Computed values

| Formula | Case | Functional | Shortest Ni–Si bond length between adsorbate and surface [Å] | Nearest-neighbour distance from adsorbate Ni to surface Ni [Å] | Shortest Cl–Ni bond length between adsorbate and surface [Å] | Ni–Cl bond distance in the adsorbate [Å] |
|---|---|---|---|---|---|---|
| NiCl adsorbed on the mixed nickel/silicon-terminated (111) face of NiSi already covered with 5.2 CH3 species per square nanometer | 1.16 nm² cell | rev-vdW-DF2 | 2.22 | 2.46 | 2.49 | 2.20 |